{"compound": "ullmannite-type BiIrS", "system": "Bi–Ir exchange defect, charge: 0", "method": "r²SCAN", "energy to exchange two nearby atoms [eV]": 4.27}
{"compound": "pyroxene-type BiGaO₃", "system": "pair of Bi_Ga and Ga_Bi antisite defects, charge: 0", "method": "r²SCAN", "energy to exchange two nearby atoms [eV]": 1.79}
{"compound": "alpha-PbO2-type GeO₂", "system": "pair of Ge_O and O_Ge antisite defects, charge: 0", "method": "r²SCAN", "remark": "ends as another defect, in which an exchanged atom lies far from the site that it was given", "energy to exchange two nearby atoms [eV]": 13.40}
{"compound": "AuCaIn", "space_group": "Pnma, #62", "system": "pair of Au_In and In_Au antisite defects, charge: 0", "method": "r²SCAN", "energy to exchange two nearby atoms [eV]": 0.79}
{"compound": "h-AsRuZr", "system": "pair of As_Ru and Ru_As antisite defects, charge: 0", "method": "r²SCAN", "energy to exchange two nearby atoms [eV]": 2.28}
{"compound": "Sn₃ZnZr₅", "space_group": "P6₃/mcm, #193", "system": "pair of Sn_Zn and Zn_Sn antisite defects, charge: 0", "method": "r²SCAN", "energy to exchange two nearby atoms [eV]": 1.23}
{"compound": "β-Li₃O₄Ta", "space_group": "C2/c, #15", "system": "pair of Li_Ta and Ta_Li antisite defects, charge: 0", "method": "r²SCAN", "energy to exchange two nearby atoms [eV]": 1.70}
{"compound": "BaO₈V₃", "space_group": "P2₁/m, #11", "system": "Ba–V exchange defect, charge: 0", "method": "r2SCAN+U", "remark": "ends as another defect, in which an exchanged atom lies far from the site that it was given", "energy to exchange two nearby atoms [eV]": 3.22}
{"compound": "C₂MoTi", "space_group": "R3m, #160", "system": "pair of Mo_Ti and Ti_Mo antisite defects, charge: 0", "method": "r²SCAN", "energy to exchange two nearby atoms [eV]": 1.65}
{"compound": "Au₂In₂Sr", "space_group": "Pnma, #62", "system": "pair of Au_In and In_Au antisite defects, charge: 0", "method": "r²SCAN", "energy to exchange two nearby atoms [eV]": 0.72}
{"compound": "La₂Rh₇", "space_group": "R3̄m, #166", "system": "pair of La_Rh and Rh_La antisite defects, charge: 0", "method": "r²SCAN", "energy to exchange two nearby atoms [eV]": 2.19}
{"compound": "Pd₁₆S₇", "space_group": "I4̄3m, #217", "system": "pair of Pd_S and S_Pd antisite defects, charge: 0", "method": "r²SCAN", "energy to exchange two nearby atoms [eV]": 2.17}
{"compound": "SnGeTe2", "space_group": "R3m", "system": "Ge and Sn on each other's sites, charge: 0", "method": "r2SCAN+rVV10", "energy to exchange two nearby atoms [eV]": 0.08}
{"compound": "B-O₅Ta₂", "space_group": "C2/c, #15", "system": "pair of O_Ta and Ta_O antisite defects, charge: 0", "method": "r²SCAN", "remark": "ends as another defect, in which an exchanged atom lies far from the site that it was given", "energy to exchange two nearby atoms [eV]": 13.79}
{"compound": "Bi₃O₂S₃", "space_group": "I4/mmm, #139", "system": "pair of O_S and S_O antisite defects, charge: 0", "method": "r2SCAN+rVV10", "energy to exchange two nearby atoms [eV]": 1.98}
{"compound": "CuPrSi", "space_group": "P6₃/mmc, #194", "system": "pair of Cu_Si and Si_Cu antisite defects, charge: 0", "method": "r²SCAN", "energy to exchange two nearby atoms [eV]": 0.76}
{"compound": "BiWO2", "space_group": "R-3m", "system": "Bi and W on each other's sites, charge: 0", "method": "r2SCAN+U", "energy to exchange two nearby atoms [eV]": 1.99}
{"compound": "CoGa₂Zr₆", "space_group": "P6̄2m, #189", "system": "pair of Co_Ga and Ga_Co antisite defects, charge: 0", "method": "r²SCAN", "energy to exchange two nearby atoms [eV]": 1.09}
{"compound": "O₅TaV", "space_group": "Pnma, #62", "system": "Ta–V exchange defect, charge: 0", "method": "r²SCAN", "energy to exchange two nearby atoms [eV]": 1.61}
{"compound": "AlIn₃N₄", "space_group": "Cm, #8", "system": "pair of Al_In and In_Al antisite defects, charge: 0", "method": "r²SCAN", "energy to exchange two nearby atoms [eV]": -0.70}
{"compound": "CaZn7O8", "space_group": "P3m1", "system": "Ca and Zn on each other's sites, charge: 0", "method": "r²SCAN", "energy to exchange two nearby atoms [eV]": -0.36}
{"compound": "Ta4N5", "space_group": "I4/m", "system": "N and Ta on each other's sites, charge: 0", "method": "r²SCAN", "remark": "ends as another defect, in which an exchanged atom lies far from the site that it was given", "energy to exchange two nearby atoms [eV]": 6.31}
{"compound": "monoclinic HfO₂", "system": "pair of Hf_O and O_Hf antisite defects, charge: 0", "method": "r²SCAN", "remark": "ends as another defect, in which an exchanged atom lies far from the site that it was given", "energy to exchange two nearby atoms [eV]": 17.83}
{"compound": "SSeW", "space_group": "P3̄m1, #164", "system": "pair of S_Se and Se_S antisite defects, charge: 0", "method": "r2SCAN+rVV10", "energy to exchange two nearby atoms [eV]": -0.13}
{"compound": "Ti5CN4", "space_group": "R-3m", "system": "C and N on each other's sites, charge: 0", "method": "r²SCAN", "energy to exchange two nearby atoms [eV]": -0.23}
{"compound": "La₂Rh₃Si₅", "space_group": "Ibam, #72", "system": "pair of Rh_Si and Si_Rh antisite defects, charge: 0", "method": "r²SCAN", "energy to exchange two nearby atoms [eV]": 0.90}
{"compound": "SeTe", "space_group": "P1, #1", "system": "pair of Se_Te and Te_Se antisite defects, charge: 0", "method": "r2SCAN+rVV10", "energy to exchange two nearby atoms [eV]": 0.04}
{"compound": "antifluorite Mg2Ge", "space_group": "Fm-3m", "system": "Ge and Mg on each other's sites, charge: 0", "method": "r²SCAN", "energy to exchange two nearby atoms [eV]": 4.65}
{"compound": "L12 AgCu₃", "space_group": "Pm3̄m, #221", "system": "pair of Ag_Cu and Cu_Ag antisite defects, charge: 0", "method": "r²SCAN", "energy to exchange two nearby atoms [eV]": -0.05}
{"compound": "Hf₂S", "space_group": "P6₃/mmc, #194", "system": "pair of Hf_S and S_Hf antisite defects, charge: 0", "method": "r²SCAN", "energy to exchange two nearby atoms [eV]": 7.66}
{"compound": "Ca₄In₂N", "space_group": "I4₁/amd, #141", "system": "pair of Ca_In and In_Ca antisite defects, charge: 0", "method": "r²SCAN", "energy to exchange two nearby atoms [eV]": 2.95}
{"compound": "Sc2Fe3Si", "space_group": "P63/mmc", "system": "Fe and Si on each other's sites, charge: 0", "method": "r²SCAN", "energy to exchange two nearby atoms [eV]": 1.25}